orthorhombic Cr3Fe3Sn2 in Amm2
functional: SevenNet-l3i5 (machine-learned potential)
lowest optical phonon frequency at Γ (imaginary shown as negative): 47.74 1/cm

HgGeSb2 in R3m
functional: MACE-MPA-0 (machine-learned potential)
lowest optical phonon frequency at Γ (imaginary shown as negative): 30.83 1/cm

cinnabar-type HgO, uniaxially strained by +0.75% along [1-100]
functional: r2SCAN+D3(BJ)-ATM
lowest optical phonon frequency at Γ (imaginary shown as negative): 39.17 1/cm
direction-averaged optical dielectric constant: 5.476
static refractive index n(0) averaged over directions: 2.340
experiment: unstrained HgO (montroydite, orthorhombic, Pnma): refractive index 2.5 (at 589 nm, single value)

rhombohedral AsGaIn4P4 in R3m
functional: SevenNet-0 (machine-learned potential)
lowest optical phonon frequency at Γ (imaginary shown as negative): 31.38 1/cm

LiIn2 in P-3m1
functional: PET-OMAD-S (machine-learned potential)
lowest optical phonon frequency at Γ (imaginary shown as negative): 45.12 1/cm

hexagonal MoSe4W in P-6m2, (0001) biaxial strain, ε = +4.5%
functional: PET-OMat-S+D3(BJ) (machine-learned potential)
lowest optical phonon frequency at Γ (imaginary shown as negative): 22.82 1/cm

rhombohedral GaInSe2 in R3m, (0001) biaxial strain, ε = -1%
functional: PET-MAD-S 1.6+D3(BJ) (machine-learned potential)
lowest optical phonon frequency at Γ (imaginary shown as negative): 45.16 1/cm

γ-GaSe in R3m, +2% biaxial strain in the (0001) plane
functional: PET-MAD-S 1.6+D3(BJ) (machine-learned potential)
lowest optical phonon frequency at Γ (imaginary shown as negative): 56.92 1/cm

orthorhombic Ge2HfO8Si in Cmmm
functional: MACE-MPA-0+D3(BJ) (machine-learned potential)
lowest optical phonon frequency at Γ (imaginary shown as negative): 98.42 1/cm

tetragonal ClLaTe in P4/nmm, -3.6% strain along the [110] axis, no transverse cell relaxation
functional: GGA-PBEsol
lowest optical phonon frequency at Γ (imaginary shown as negative): 62.11 1/cm

Ba3Sn2O7 in I4/mmm
functional: rigid-ion Morse (force field)
lowest optical phonon frequency at Γ (imaginary shown as negative): 65.11 1/cm

tetragonal HfO4Si in I-4m2
functional: GGA-PBE
lowest optical phonon frequency at Γ (imaginary shown as negative): 115.8 1/cm
direction-averaged optical dielectric constant: 3.863
experiment: HfO4Si (phase not stated): electronic permittivity 3.8

GaAs in P63/mmc, on the lattice of AlAs
functional: GFN1-xTB (tight binding)
remark: doubtful: it relaxed to a cell whose proportions differ from the given one's by over 8%
lowest optical phonon frequency at Γ (imaginary shown as negative): 120.0 1/cm

monoclinic S5SeW3 in Cm, (001) biaxial strain, ε = +3%
functional: r2SCAN+D3(BJ)-ATM
lowest optical phonon frequency at Γ (imaginary shown as negative): 124.3 1/cm

GeS2, sheet, -0.8% in-plane biaxial strain
functional: GGA-PBE
lowest optical phonon frequency at Γ (imaginary shown as negative): 123.2 1/cm

α-GeTe, 6 GPa
functional: r²SCAN
lowest optical phonon frequency at Γ (imaginary shown as negative): 83.40 1/cm

orthorhombic Ge3Si2Sn in Imm2
functional: GGA-PBEsol
lowest optical phonon frequency at Γ (imaginary shown as negative): 61.21 1/cm

tetragonal N2Sr2Zn in I4/mmm, (001) biaxial strain, ε = +2%
functional: GGA-PBE
lowest optical phonon frequency at Γ (imaginary shown as negative): 110.5 1/cm

wurtzite AlP in P63mc, 8 GPa
functional: LDA
lowest optical phonon frequency at Γ (imaginary shown as negative): 82.07 1/cm
direction-averaged optical dielectric constant: 8.407
static refractive index n(0) averaged over directions: 2.900
optical birefringence (extraordinary minus ordinary): 0.068
experiment: AlP (cubic, F-43m) at ambient pressure: electronic permittivity 7.6; AlP (zincblende, F-43m) at ambient pressure: refractive index 3 (at 500 nm)

CdI2-type I2Mg in P-3m1, (0001) biaxial strain, ε = +2.4%
functional: PBE+D3(BJ)
lowest optical phonon frequency at Γ (imaginary shown as negative): 65.47 1/cm

tetragonal Mo2TaTi in P4/mmm
functional: GGA-PBE
lowest optical phonon frequency at Γ (imaginary shown as negative): 116.8 1/cm

NbSSe, sheet, +3% in-plane biaxial strain
functional: GFN1-xTB (tight binding)
lowest optical phonon frequency at Γ (imaginary shown as negative): 128.8 1/cm

trigonal Al2InN4Sc in P3m1, 1.5 GPa
functional: r²SCAN
lowest optical phonon frequency at Γ (imaginary shown as negative): 75.94 1/cm
direction-averaged optical dielectric constant: 5.410
static refractive index n(0) averaged over directions: 2.326

orthorhombic Al8Cu3Pt in C222
functional: PET-OMAD-S (machine-learned potential)
lowest optical phonon frequency at Γ (imaginary shown as negative): 59.74 1/cm

tetragonal AsB2N in P-4m2
functional: r²SCAN
lowest optical phonon frequency at Γ (imaginary shown as negative): 327.2 1/cm

hexagonal NiPdRu2Si2 in P-6m2
functional: MACE-MPA-0 (machine-learned potential)
lowest optical phonon frequency at Γ (imaginary shown as negative): -138.3 1/cm

AlCo in R-3m
functional: GGA-PBE
lowest optical phonon frequency at Γ (imaginary shown as negative): 202.4 1/cm

monoclinic NbO6TaV in C2/m
functional: SevenNet-0 (machine-learned potential)
lowest optical phonon frequency at Γ (imaginary shown as negative): -28.19 1/cm

rhombohedral Br2Pb in R-3m
functional: LDA
lowest optical phonon frequency at Γ (imaginary shown as negative): 73.42 1/cm

tetragonal CdCl2F2K2 in I4/mmm
functional: PET-MAD-S 1.6 (machine-learned potential)
lowest optical phonon frequency at Γ (imaginary shown as negative): -57.67 1/cm

TiSi in Cmmm
functional: r²SCAN
lowest optical phonon frequency at Γ (imaginary shown as negative): 139.9 1/cm

hexagonal AgCa6In in P-6m2
functional: MACE-MPA-0 (machine-learned potential)
lowest optical phonon frequency at Γ (imaginary shown as negative): -68.42 1/cm